DFT (PBEsol) gives the band of the O-H stretch of OH bonded to Hf and Si (one mode per cell) at the reacting site before the step O-H* + O-HfCl3* → (O)2HfCl2* + HCl (earlier: HfCl4 binds at O-H and loses Cl as HCl) on OH/H-terminated Si(100)-(2×1) (one of each per dimer, all OH on the same side of the dimer row) (1.2 nm² supercell) (remark: not checked against measurements) an infrared intensity per cell for polarization perpendicular to the surface of 38 km/mol.
rev-vdW-DF2 gives the band of the rock of CH3 bonded to Mo and Si (the 2nd highest in wavenumber of 3 such; 2 modes per cell) at the reacting site after the step SiMe3(NMe2) → SiMe3* + NMe2* on bare Mo(110) (1.1 nm² cell) (remark: not checked against measurements; the product may have lower forms) an infrared intensity per cell for polarization perpendicular to the surface of 0.1 km/mol.